Computed values

HSE run on Sm2TbYN4 (P2/m, no. 10) (remark: 4f levels left out) finished: calculated band gap = 0.77 eV
HSE run on LaIr2SnAs (P4/nmm) finished: calculated band gap = 0.00 eV
HSE run on Cs3Pb2MgF9 (P-3m1, no. 164) finished: calculated band gap = 5.46 eV
HSE run on CsAg2CrCl8 (P-1, no. 2) finished: calculated band gap = 1.43 eV